DFT results

| Crystal | Case | Method | Remark | Mass-weighted structural difference ΔQ = (Σ mi ΔR_i²)^½ between charge states +5 and +4 [amu^½ Å] | ΔR_max between charge states +5 and +4 [Å] |
|---|---|---|---|---|---|
| m-HfO₂ | phosphorus substitutional on oxygen, O site, CN = 4 (Hf), d_avg = 2.20 Å, M = 0 μB (q = +5), 1 μB (q = +4), metastable at q = +5 | DD-r2SCAN | it has rearranged away from the named sites; one charge is never the lowest (negative U); an unsure charge correction | 6.83 | 0.87 |